Task: estimate the DFT-r2SCAN result for PrV2O6(IO3) (Pbcm, No. 57).
Answer: one-dimensional rms displacement of Pr atoms at 298 K 0.076 Å, one-dimensional rms displacement of V atoms at 298 K 0.074 Å, one-dimensional rms displacement of I atoms at 298 K 0.080 Å and one-dimensional rms displacement of O atoms at 298 K 0.110 Å

Task: estimate the DFT-r2SCAN result for LiDyO2 (Pnma, No. 62).
Answer: one-dimensional rms displacement of Li atoms at 298 K 0.115 Å, one-dimensional rms displacement of Dy atoms at 298 K 0.066 Å and one-dimensional rms displacement of O atoms at 298 K 0.078 Å

Q: What does DFT-r2SCAN give for α-calcium nitride?
A: The one-dimensional rms displacement of Ca atoms at 298 K is 0.084 Å and the one-dimensional rms displacement of N atoms at 298 K is 0.089 Å.

Task: estimate the DFT-r2SCAN result for Ni3Ti-type HfPt3.
Answer: one-dimensional rms displacement of Hf atoms at 298 K 0.059 Å and one-dimensional rms displacement of Pt atoms at 298 K 0.060 Å

Task: estimate the DFT-r2SCAN result for Rb3Ta(O2)4 (rubidium tetraperoxotantalate) (I-42m, No. 121).
Answer: one-dimensional rms displacement of Rb atoms at 298 K 0.157 Å, one-dimensional rms displacement of Ta atoms at 298 K 0.099 Å and one-dimensional rms displacement of O atoms at 298 K 0.140 Å

Q: What does DFT-r2SCAN give for Ni3B (trinickel boride) (Pnma, No. 62)?
A: The one-dimensional rms displacement of Ni atoms at 298 K is 0.068 Å and the one-dimensional rms displacement of B atoms at 298 K is 0.079 Å.

Task: estimate the DFT-r2SCAN result for Ba2CuF6 (Cmce, No. 64).
Answer: one-dimensional rms displacement of Ba atoms at 298 K 0.100 Å, one-dimensional rms displacement of Cu atoms at 298 K 0.094 Å and one-dimensional rms displacement of F atoms at 298 K 0.133 Å

Q: What does DFT-r2SCAN give for YNi4As2 (P42/mnm, No. 136)?
A: The one-dimensional rms displacement of Y atoms at 298 K is 0.070 Å, the one-dimensional rms displacement of Ni atoms at 298 K is 0.080 Å and the one-dimensional rms displacement of As atoms at 298 K is 0.069 Å.